DFT results

When CoFeSe$_{3}$ (No. 36) is calculated with SevenNet-l3i5 (machine-learned potential), the isotropic shear modulus μ (Hill approximation) is 49.97 GPa, the E$_{Hill}$ is 131.9 GPa, the ν (Hill average) is 0.319, the longitudinal acoustic velocity (polycrystalline average) is 5.086 km/s, the v$_{t}$ (polycrystal) is 2.620 km/s and the Debye temperature Θ$_{D}$ from the average sound velocity is 346.3 K.
We ran PET-MAD-S 1.6 (machine-learned potential) on rock-salt PoZn and found that its isotropic shear modulus μ (Hill approximation) is 35.09 GPa, its E$_{Hill}$ is 86.39 GPa, its total energy per atom referenced to the zinc-blende (B3) structure is 238.7 meV/atom, its ν (Hill average) is 0.231, its longitudinal acoustic velocity (polycrystalline average) is 3.358 km/s and its v$_{t}$ (polycrystal) is 1.986 km/s.
When InPd$_{3}$Sb$_{6}$Sn$_{2}$ (No. 148) is calculated with MACE-MPA-0 (machine-learned potential), the isotropic shear modulus μ (Hill approximation) is 16.82 GPa, the E$_{Hill}$ is 46.48 GPa, the elastic tensor component C$_{11}$ is 86.21 GPa, the elastic tensor component C$_{12}$ is 52.82 GPa, the elastic tensor component C$_{13}$ is 54.91 GPa and the elastic tensor component C$_{33}$ is 93.73 GPa.
When NiAu4 (I4/mmm) is calculated with EAM (force field), the isotropic shear modulus μ (Hill approximation) is 32.28 GPa, the E$_{Hill}$ is 90.70 GPa, the ν (Hill average) is 0.405, the longitudinal acoustic velocity (polycrystalline average) is 3.373 km/s, the v$_{t}$ (polycrystal) is 1.348 km/s and the Debye temperature Θ$_{D}$ from the average sound velocity is 181.1 K.